DFT results

## cubic Ru₂SiS₄ in Fd-3m, cubic
DFT-r2SCAN results
shear modulus: 52 GPa
Young's modulus: 137 GPa

## hexagonal Ti₃N in P6₃22, hexagonal, spin-orbit: if heavy
linear response in r2SCAN results
electron-phonon coupling λ: 0.24

## orthorhombic SrNbO₃ in Imma, orthorhombic, (130) slab
DFT-r2SCAN results
surface energy: 1.36 J/m²

## monoclinic silver antimony sulfide in C2/c, monoclinic, (31-2) slab
r2SCAN+rVV10 results
surface energy: 0.45 J/m²

## monoclinic BiRe₂O₆ in C2/c, monoclinic
DFT-PBEsol results
resistivity at 300 K of a square wire 8 nm wide: 51.1 μΩ cm

## orthorhombic CsPrCoS₃ in Cmcm, orthorhombic, (130) slab
r2SCAN+rVV10 results
surface energy: 0.47 J/m²

## Li3Mg2ZnAs3 in P3m1
DFT-r2SCAN results
volume: 18.7 Å³ per atom

## monoclinic Tl₂LuSc₅Te₁₀ in C2/m, monoclinic
DFT-HSE06 results
volume: 33.4 Å³ per atom

## tetragonal SmAuBi₂ in P4/nmm, tetragonal
DFT-PBEsol results
bulk modulus: 71 GPa

## Zn2AlPN4 in Pmn21
DFT-HSE06 results
calculated least direct gap: 4.21 eV
density: 4.88 g/cm³
energy above competing phases: -8 meV/atom

## rhombohedral SrTiPd₂Bi₂ in R3m, rhombohedral
DFT-r2SCAN results
net magnetic moment: 0.00 μB per atom

## cubic Ba₂SnTaO₆ in Fm-3m, cubic
DFT-r2SCAN results
volume: 15.0 Å³ per atom